Computed values

unsupported (101) nanosheet comprising 6 cationic layers of t-ZrO₂ (P42/nmc), indexed on a 3.6 × 3.6 × 5.2 Å cell, bare, doped with 1 Al for Zr and 1 interstitial H per 45 Å² cell, dopants in the outermost cation layer by LDA on r²SCAN+rVV10 geometries (remark: the same calculation in r2SCAN+rVV10 missed its lab check; the doped film is only metastable with the dopants in the middle) => segregation energy from the film's middle (negative if favorable) -1.435 eV per Al
wurtzite GaN with 33.3% La on the cation sublattice, unstressed, disorder represented by a single Ga₃₂La₁₆N₄₈ quasirandom cell by DFT-HSE06 (remark: this method missed its lab check) => computed band gap (counting any defect levels) 2.3 eV
reaction Ta(CH₃)₃Cl₂* + Si* → Ta(CH₃)₃Cl* + SiCl* on Si-terminated TaSi₂(101̄2) by rev-vdW-DF2 (remark: this method missed its lab check; a lower path, on which other bonds change too, may exist) => activation barrier from the separately adsorbed reactants 1.42 eV
quartz (silica) (P3₂21, no. 154), B-P pair (B_Si–P_Si), charge +1, C1 symmetry, local vibrational mode: the highest of 2, in a phonon gap by PBEsol at r²SCAN's lattice (remark: its lab check passed, but had no case like this) => harmonic wavenumber 1013 cm-1
single ruthenium adatom on Ta(110) whose surface layer is a quarter Zr by transition-state theory on PBEsol with r²SCAN+rVV10's prefactor (remark: not checked against measurements; the added element's arrangement is assumed) => rate per path of hopping in the easiest direction (25 °C) 5.9e-11 s⁻¹, rate per path of hopping in the easiest direction (100 °C) 2.1e-06 s⁻¹, rate per path of hopping in the easiest direction (250 °C) 0.33 s⁻¹, rate per path of hopping in the easiest direction (400 °C) 250 s⁻¹
amorphous InGaZnO4 of low density (4.75 g/cm³), O atom (bonded to 2 In and 1 Ga at 1.81 to 2.15 Å), defect-free, quenched sample 7 by r²SCAN with semicore states (remark: such values missed their lab check; a learned potential made the glass) => quadrupole coupling C_Q of ¹⁷O -4.09 MHz
the reaction CpH* → (Cp)* + H* on Al/Rh-terminated RhAl(110) by optB88-vdW//rev-vdW-DF2 (remark: not checked against measurements) => reaction energy (each species adsorbed separately) 0.05 eV
amorphous InGaZnO₄ capped with amorphous HfO₂, Hf atom (bonded to 7 O at 2.08 to 2.33 Å; 5.7 Å into the amorphous HfO2 from the interface) in a stack by DFT-HSE06 (remark: one small model of the interface) => intrinsic-atomic-orbital (IAO) charge of Hf (ground state) 1.60 e